Calculated properties

SiMe3(OH) adsorbed on a free monolayer of MoS2, not dissociated, surface concentration 0.72E14 cm-2 / ωB97M-V//r2SCAN+rVV10 (remark: not checked against measurements) / adsorption energy E_ads (negative = exothermic): -0.44 eV
EtNH2 adsorbed on amorphous HfO2 with 6.7 OH per nm², not dissociated, surface concentration 0.84E14 cm-2 / ωB97M-V//r2SCAN+rVV10 (remark: not checked against measurements; one small patch, and a learned potential made the glass) / adsorption energy E_ads (negative = exothermic): -1.40 eV
thiophene adsorbed on bare α-Al2O3(0001), not dissociated, surface concentration 0.73E14 cm-2 / r2SCAN+rVV10 (remark: not checked against measurements) / adsorption energy E_ads (negative = exothermic): -1.07 eV
acetylacetone (enol) adsorbed on fluorinated rutile SnO2(110), with 4.7 terminal F and 4.7 bridging F per nm², not dissociated, surface concentration 0.78E14 cm-2 / RPBE-D3//r2SCAN+rVV10 (remark: not checked against measurements; depends on the slab's thickness) / adsorption energy E_ads (negative = exothermic): -0.55 eV
AlHF2 adsorbed on the Al-terminated RuAl(100) surface / rev-vdW-DF2 (remark: this method missed its lab check) / E_ads (negative if bound): -2.43 eV / formation energy, ΔE_form, using solid Al, HF gas and H2 gas as references: -4.64 eV
2-dimethylaminoethanol adsorbed on α-cristobalite SiO2(101) with 4.9 single silanols per nm², not dissociated, surface concentration 0.61E14 cm-2 / HSE06-D3//r2SCAN+rVV10 (remark: the same calculation in r2SCAN+rVV10 missed its lab check) / adsorption energy E_ads (negative = exothermic): -1.21 eV
HCl adsorbed on bare Si(100), with buckled dimers (p(2×2)), coverage 0.85 per nm², intact / ωB97M-V//r2SCAN+rVV10 (remark: the same calculation in r2SCAN+rVV10 missed its lab check; at best metastable, as a reacted form is lower in r2SCAN+rVV10) / adsorption energy E_ads (negative = exothermic): -0.43 eV
GaEt3 adsorbed on TiN(111), with a full layer of O in the places of the next N, and H on one O in three, coverage 1.08 per nm², intact / r2SCAN+rVV10 (remark: not checked against measurements; an idealized termination) / adsorption energy E_ads (negative = exothermic): -1.21 eV
SiI3CH3 adsorbed on Si-terminated hexagonal MoSi2(10-11) / rev-vdW-DF2 (remark: this method missed its lab check) / E_ads (negative if bound): -0.72 eV / formation energy w.r.t. CH4(g) + SiH4(g) + HI(g) + H2(g): -2.67 eV
MoCl5 adsorbed on bare α-MoO3(010), coverage 0.77 per nm², intact / r2SCAN+rVV10 (remark: not checked against measurements; the gap nearly closes, so it's sensitive to the cell and method) / adsorption energy E_ads (negative = exothermic): -0.79 eV
SiMe2(NMe2)2 adsorbed on amorphous Si3N4 with 4.3 NH2 and 4.3 NH per nm², coverage 0.86 per nm², intact / RPBE-D3//r2SCAN+rVV10 (remark: not checked against measurements; one small patch, and a learned potential made the glass; the surface is metastable, as it has a lower form) / adsorption energy E_ads (negative = exothermic): -0.81 eV
atomic F adsorbed on Si0.5Ge0.5(100)-(2×1), with one Cl on each dimer atom, adsorbate density 0.82 nm^-2 / RPBE-D3//r2SCAN+rVV10 (remark: not checked against measurements; one random arrangement of the alloy; a bond of the surface opens) / adsorption energy E_ads (negative = exothermic): -3.79 eV / Ead referenced to 0.5 F2: -2.81 eV